r2SCAN+rVV10 predicts that GeTeSe (No. 11) (at T = 600 K) has an ω at 50% κph accumulation (100 nm grains) of 39 cm^-1 and an ω at 90% κph accumulation (100 nm grains) of 106 cm^-1.
r2SCAN predicts that Ca₃Si₂P₄ (No. 14) (at T = 600 K) has an ω at 50% κph accumulation (100 nm grains) of 78 cm^-1 and an ω at 90% κph accumulation (100 nm grains) of 166 cm^-1.